Calculated properties

* tetragonal BaTiO3 (P4mm), Nb on Ba's site: r²SCAN (remark: the perfect host is probably unstable at 0 K) QTAIM charge of the Nb atom with the defect in the +3 charge state 2.78 e
* bromellite (BeO), niobium-on-beryllium substitution: r²SCAN (remark: may be far off, from a poor partition) QTAIM charge of the Nb atom with the defect in the -4 charge state -1.08 e